MACE-MPA-0+D3(BJ) (machine-learned potential) gives the (110) surface of Na2S in Fm-3m (6.8 Å film) a surface energy of 0.64 J/m².